Calculated properties

step in which adsorbed AlH<sub>3</sub> and adsorbed CoCl<sub>2</sub> react to give adsorbed AlH<sub>3</sub>Cl and adsorbed CoCl on Al/Co-terminated CoAl(110) by optB88-vdW//rev-vdW-DF2 (remark: this method puts whole depositions too far uphill; the program warned about an electronic state) → reaction energy (each species adsorbed separately) -0.46 eV
the reaction CH3CH(CH3)NC(CH3)NC(CH2)CH2* + O* → CH3C(CH3)NC(CH3)NC(CH2)CH2* + OH* on Cu(111) by RPBE//rev-vdW-DF2 (remark: not checked against measurements) → reaction energy (each species adsorbed separately) -0.18 eV
the reaction CHOH* → CH* + OH* on Si-terminated C54-TiSi2(111) by r²SCAN+rVV10//rev-vdW-DF2 (remark: not checked against measurements) → reaction energy (each species adsorbed separately) -1.70 eV
CH<sub>2</sub>CCHC* + O* -> CHCCHC* + OH* on Ru (0001) by rev-vdW-DF2 (remark: not checked against measurements) → reaction energy (each species adsorbed separately) 0.46 eV
a-SiO<sub>2</sub> with an OH site density of 4.1 sites/nm², reaction [CHO2]* + Ru(tmm)(CO)3 → [CHO2]Ru(tmm)(CO)2* + CO (Ru(tmm)(CO)3 = tricarbonyl(trimethylenemethane)ruthenium) at a full inhibitor layer of HCOOH (bound by HCOOH + OH* → CHO2* + H2O; 4.1 per nm²), 1.45 nm² cell by r²SCAN+rVV10 (remark: not checked against measurements; one patch of a glass that a learned potential made; the slab has a lower form) → reaction energy (from the separated reactants to the adsorbed products) 1.01 eV
wurtzite CoO(0001) with 5.7 bridging OH per nm² (a model of cobalt's native oxide), reaction [C4H9S]* + MoCl5 → Cl* + [C4H9S]MoCl4 at a full inhibitor layer of butanethiol (bound by BuSH + OH* → C4H9S* + H2O; 5.7 per nm²), 1.40 nm² cell by HSE06-D3(BJ)//r²SCAN+rVV10 (remark: not checked against measurements; other bonds change too; the separated products may be too high) → reaction energy (from the separated reactants to the separated products) -0.41 eV
otherwise hydrogen-covered germanium (001)-(2×1) surface, reaction GeH3* → GeH* + H2(g) (elimination from an adsorbed fragment; the group's H leaves with one of its own H atoms) at the two atoms of one dimer (Ge-GeH3 and Ge-H), 2.56 nm² cell by r²SCAN+rVV10 (remark: not checked against measurements; the surface rearranged as it relaxed) → reaction energy (to the separated products) 1.32 eV, reaction energy (to the adsorbed products, before desorption) 1.36 eV, desorption energy of the gaseous product -0.04 eV
the reaction SiF* + H* → HF* + Si* on W(110) by rev-vdW-DF2 (remark: not checked against measurements) → reaction energy (each species adsorbed separately) 1.92 eV
SiCl<sub>2</sub>OC(CH<sub>3</sub>)(CHC(CH<sub>3</sub>)(O))* → acac* + SiCl<sub>2</sub>* on the Si-terminated PtSi(011) surface (b < a < c), acac: acetylacetonate by r²SCAN+rVV10//rev-vdW-DF2 (remark: not checked against measurements) → reaction energy (each species adsorbed separately) 1.00 eV
cyclo[CH(SiCl<sub>2</sub>)CHCHCHCH]* -> cyclo[CH(SiCl)CHCHCHCH]* + Cl* on Si-terminated NiSi<sub>2</sub>(111) by RPBE//rev-vdW-DF2 (remark: not checked against measurements) → reaction energy (each species adsorbed separately) 0.04 eV
Si0.5Ge0.5(100)-(2×1), with one Cl on each dimer atom, reaction Cl* + B2H6 → H* + B2H5Cl, 1.22 nm² cell by rev-vdW-DF2//r²SCAN+rVV10 (remark: not checked against measurements; one random arrangement of the alloy) → reaction energy (from the separated reactants to the adsorbed products) 0.21 eV, reaction energy (from the separated reactants to the separated products) 0.24 eV, desorption energy of the gaseous product 0.04 eV
the reaction CH3CH2C* → CH3CHC* + H* on Ir(211) by rev-vdW-DF2 (remark: not checked against measurements) → reaction energy (each species adsorbed separately) -0.26 eV